PET-MAD-S 1.6 (machine-learned potential) predicts that magnesium oxide in No. 225 ((001) biaxial strain, ε_∥ = -2.4%, ε_⊥ = 0) has an E_strain of 14.55 meV per atom and an average in-plane stress (tensile positive) of -11.15 GPa.
PET-MAD-S 1.6+D3(BJ) (machine-learned potential) gives PtS4Zr in No. 10 (-3% isotropic strain within the (100) plane) an E_strain of 16.28 meV per atom and an average in-plane stress (tensile positive) of -4.333 GPa.
MACE-MPA-0+D3(BJ) (machine-learned potential) predicts that boron nitride in No. 216 (under uniaxial strain of -2.4% in the [110] direction) has an E_strain of 7.454 meV per atom and an axial stress under uniaxial loading (tensile positive) of -17.05 GPa.
DFT-r2SCAN gives wurtzite aluminum arsenide ((10-10) biaxial strain, ε_∥ = +3.6%, ε_⊥ = 0) an E_strain of 31.86 meV per atom and an average in-plane stress (tensile positive) of 5.739 GPa.